First-principles data

[LAK ΔSCF on r²SCAN geometries] amorphous multicomponent oxide with In, Ga and Zn cations in a mole ratio of 1:1:4, O atom (neighbours Zn at 1.91 Å (which has 4 O), Zn at 1.99 Å (4 O), Zn at 2.06 Å (4 O), In at 2.17 Å (6 O)), defect-free, melt-quenched sample 2 (remark: not checked against measurements; a learned potential made the glass): O 1s binding energy relative to the average for oxygen in the defect-free film = 0.26 eV
[r²SCAN ΔSCF on r²SCAN+rVV10 geometries] bare Pnma-NiSi(010) (shortest cell edge along b), O atom (in O3Ru; bonded to Ru, and to Si and Ni of the surface) of reacted RuO4 (split into O3Ru (on Ni and Si) and O (on Si)), surface concentration Γ = 0.89 nm⁻² (remark: not checked against measurements; the thin slab distorts; the surface is metastable, as it has a lower form; other products may be lower): O 1s XPS chemical shift referenced to O bonded to Ru in the free RuO4 molecule after addition of the adsorbate-free surface's work function = -4.30 eV, O 1s XPS shift due to initial-state effects, relative to Ru-bound O in RuO4 vapor, after adding the work function of the surface without adsorbate = -1.82 eV, core-hole screening part of the O 1s CLS relative to O bonded to Ru in an isolated RuO4 molecule, with the pre-adsorption surface work function added to the binding energy = -2.48 eV
[r²SCAN ΔSCF on r²SCAN+rVV10 geometries] β-Si3N4(0001) with 6.0 F and 6.0 NH per nm², O atom (in C4H12HfO4; bonded to C and Hf; accepting an H bond from N) of reacted Hf(OMe)4 (turned into C4H12FHfO4 (with F from the slab, on Si)), surface concentration Γ = 0.67 nm⁻² (remark: not checked against measurements; other products may be lower): ΔBE(O 1s) vs. O bonded to C and Hf in Hf(OMe)4(g) = -0.34 eV, initial-state part of the O 1s shift (relative to O bonded to C and Hf in gaseous Hf(OMe)4) = 0.61 eV, final-state (screening) part of the O 1s shift (relative to O bonded to C and Hf in gaseous Hf(OMe)4) = -0.95 eV
[LAK ΔSCF on r²SCAN geometries] amorphous multicomponent oxide with In, Ga and Zn cations in a mole ratio of 1:3:2, O atom (neighbours Ga at 1.85 Å (which has 4 O), Zn at 1.90 Å (4 O), Zn at 1.92 Å (4 O), In at 2.63 Å (4 O); 3.37 Å from the defect) at an O vacancy holding one H (charge -1; as H on metal; the missing O was bonded to 2 In and 1 Ga; nearest metals In at 1.4 Å, In at 1.8 Å, Ga at 2.3 Å, Zn at 3.4 Å and Zn at 3.4 Å) (remark: not checked against measurements; a learned potential made the glass; metals trap two of the electrons, and in HSE06 such forms are almost never as stable as charge +1; without the cell's charged background, about 0.2 eV higher per unit of positive charge): O 1s binding energy relative to the average for oxygen in the defect-free film = -0.11 eV
[r²SCAN ΔSCF on r²SCAN+rVV10 geometries] hydroxylated monoclinic HfO2(001) surface (7.6 bridging OH/nm²), O atom (in ClMoO2; bonded to Mo) of the adsorbed product of the step O-H* + MoO2Cl2 → O-MoO2Cl* + HCl, surface concentration Γ = 0.95 nm⁻² (remark: not checked against measurements; the product may have lower forms): O 1s BE shift (reference: O attached to Mo in MoO2Cl2 vapor) = -2.65 eV, O 1s CLS in the initial-state approximation, relative to O bonded to Mo in isolated MoO2Cl2 molecules = -1.08 eV, final-state relaxation contribution to the O 1s chemical shift from oxygen bonded to molybdenum in the free MoO2Cl2 molecule = -1.57 eV
[HSE06 ΔSCF on r²SCAN geometries] amorphous multicomponent oxide with In, Ga and Zn cations in a mole ratio of 5:1:6, O atom (neighbours Zn at 1.94 Å (which has 3 O), In at 2.09 Å (6 O), In at 2.16 Å (6 O); 3.1 Å from the defect) at an O vacancy (charge 0; the missing O was bonded to 1 In, 1 Ga and 1 Zn; nearest metals Zn at 1.5 Å, Ga at 1.7 Å, In at 2.7 Å, Zn at 3.2 Å and Zn at 3.4 Å) (remark: not checked against measurements; a learned potential made the glass; it may ionize in a larger cell): O 1s binding energy relative to the average for oxygen in the defect-free film = -1.34 eV
[r²SCAN ΔSCF] amorphous multicomponent oxide with In, Ga and Zn cations in a mole ratio of 1:1:2, O atom (neighbours Zn at 1.94 Å (which has 4 O), Zn at 1.97 Å (4 O), Zn at 1.99 Å (4 O), In at 2.25 Å (6 O)), defect-free, melt-quenched sample 3 (remark: not checked against measurements; a learned potential made the glass): O 1s binding energy relative to the average for oxygen in the defect-free film = -0.01 eV
[HSE06 ΔSCF on r²SCAN geometries] amorphous InGaZnO4 of low density (5.24 g/cm³), O atom (neighbours Ga at 1.82 Å (which has 5 O), Ga at 1.92 Å (4 O), Zn at 1.97 Å (4 O); 2.48 Å from the defect) at interstitial H (charge -1; as H on metal; nearest metals Ga at 1.6 Å, In at 2.0 Å, Ga at 2.9 Å, Ga at 3.1 Å and Ga at 3.1 Å) (remark: not checked against measurements; a learned potential made the glass; usually not the lowest form at this charge; without the cell's charged background, about 0.2 eV higher per unit of positive charge): O 1s binding energy relative to the average for oxygen in the defect-free film = -0.14 eV
[r²SCAN ΔSCF on r²SCAN+rVV10 geometries] hydroxylated wurtzite ZnO(0001) (5.6 bridging OH/nm²), O atom (in CH3O3S; bonded to S, and to Zn of the surface; accepting an H bond from O; one of 3 alike) of the adsorbed product of the step OH* + MeSO3H → O3SMe* + H2O, surface concentration Γ = 0.92 nm⁻² (remark: not checked against measurements; the slab has an unscreened polarization field; the product may have lower forms): O 1s core-electron binding energy (CEBE) shift referenced to O attached to S in an isolated CH3SO3H molecule = -2.26 eV, initial-state part of the O 1s shift (relative to O bonded to S in gaseous MeSO3H) = -0.52 eV, final-state (screening) part of the O 1s shift (relative to O bonded to S in gaseous MeSO3H) = -1.74 eV
[PBEsol ΔSCF on HSE06 geometries] ZrO2 on SiO2 (both amorphous), O atom (bonded to 2 Si at 1.63 to 1.64 Å with an angle of 129°; 6.1 Å into the amorphous SiO2 from the interface) in a stack (remark: atoms' shifts narrowly missed their lab check; one small model of the interface; includes this model's interface dipole): O 1s chemical shift from the average binding energy in the bulk-like region of the amorphous ZrO2 = 1.79 eV, initial-state shift ΔEB of the O 1s level relative to its mean in the interior of the amorphous ZrO2 = 0.09 eV, final-state contribution to the O 1s core-level shift relative to the mean line inside the amorphous ZrO2 = 1.70 eV
[r²SCAN ΔSCF] amorphous multicomponent oxide with In, Ga and Zn cations in a mole ratio of 2:1:3, O atom (of a hydroxyl; neighbours Zn at 2.07 Å (which has 5 O), In at 2.23 Å (6 O), In at 2.30 Å (6 O); H at 0.986 Å; 0.99 Å from the defect) at interstitial H (charge +1; as a hydroxyl; nearest metals In at 2.3 Å, Zn at 2.5 Å, In at 2.6 Å, Zn at 3.0 Å and In at 3.1 Å) (remark: a learned potential made the glass; without the cell's charged background, about 0.2 eV higher per unit of positive charge): O 1s binding energy relative to the average for oxygen in the defect-free film = 1.03 eV
[r²SCAN ΔSCF on HSE06 geometries] Al2O3 on InGaZnO4 (both amorphous), O atom (bonded to 3 Al at 1.78 to 1.82 Å; 2.9 Å from the defect's centre; 1.5 Å into the amorphous Al2O3 from the interface) at an O vacancy with added N (charge 0; spin moment 1 μB; 0.6 Å into the amorphous InGaZnO4 from the interface) in a stack (remark: atoms' shifts narrowly missed their lab check; one small model of the interface; the mean of any spin-split line): EB(O 1s, with defect) − EB(O 1s, same atom without defect) = -0.10 eV
[r²SCAN ΔSCF] non-crystalline In-Ga oxide of metal composition In:Ga = 1:2, O atom (neighbours Ga at 1.83 Å (which has 4 O), Ga at 1.98 Å (4 O), In at 2.08 Å (6 O); 3.77 Å from the defect) at interstitial H (charge -1; as H on metal; nearest metals Ga at 1.8 Å, In at 1.9 Å, In at 2.7 Å, Ga at 2.9 Å and Ga at 3.4 Å) (remark: not checked against measurements; a learned potential made the glass; usually not the lowest form at this charge; without the cell's charged background, about 0.2 eV higher per unit of positive charge): O 1s binding energy relative to the average for oxygen in the defect-free film = -0.28 eV
[PBEsol ΔSCF on r²SCAN+rVV10 geometries] hydroxylated (0001) surface of hexagonal La2O3 with 10.0 OH groups per nm², O atom (in CH3O3S; bonded to S; accepting an H bond from O) of the adsorbed product of the step OH* + MeSO3H → O3SMe* + H2O, surface concentration Γ = 0.83 nm⁻² (remark: not checked against measurements; one of several forms of this termination; the surface is metastable, as it has a lower form; the product may have lower forms; a little less sure, as it converged slowly): O 1s core-electron binding energy (CEBE) shift referenced to O attached to S in an isolated CH3SO3H molecule = -2.37 eV
[PBEsol ΔSCF on r²SCAN geometries] diamond (C), N–O defect pair (N_C–O_C), charge +1, atom: O with 3 C at 1.51 to 1.52 Å, part of the defect (remark: such values missed their lab check): O 1s core-level binding energy shift relative to interstitial O in charge state 0 = 3.08 eV
[RPBE ΔSCF on r²SCAN+rVV10 geometries] clean RuAl(110), O atom (in C5MoO5; bonded to C and Mo) of reacted Mo(CO)6 (split into C5MoO5 (on Al and Ru) and CO (on Al and Ru)), surface concentration Γ = 1.00 nm⁻² (remark: not checked against measurements; other products may be lower): O 1s XPS chemical shift (work function of the adsorbate-free surface added) from O bound to C in gas-phase molybdenum hexacarbonyl = -3.98 eV